Crystal & Case & Theory & Distance from F to In (the nearest In) [Å] & Stretching force constant between F and In (the nearest In) [eV/Å²] & Distance from F to In (the 2nd nearest In) [Å] & Stretching force constant between F and In (the 2nd nearest In) [eV/Å²] & Distance from F to In (the 3rd nearest In) [Å] & Stretching force constant between F and In (the 3rd nearest In) [eV/Å²] \\
\hline
bixbyite indium oxide & F$_{\mathrm{O}}$, charge state +1 & DFT (r2SCAN) & 2.23 & 2.9 & 2.30 & 1.6 & 2.36 & 0.7 \\